ytterbium zinc silicide YbZnSi in P6₃/mmc by HSE06 hybrid DFT → mass density 7.02 g/cm^3
sodium iron osmium arsenide Na₄Fe₂OsAs₄ in I4̄2m by r2SCAN+rVV10 → mass density 5.27 g/cm^3, E_coh 3.52 eV per atom, electronic density of states at the Fermi level N(EF) 0.38 per eV per atom
Pb10Si6O21Cl2 in P63/m by r2SCAN+rVV10 → mass density 7.17 g/cm^3, ΔE vs. competing phases 12 meV per atom, E_coh 5.30 eV per atom
BaMn2(PO4)2 in P1 by r2SCAN meta-GGA → mass density 3.68 g/cm^3, E_coh 5.52 eV per atom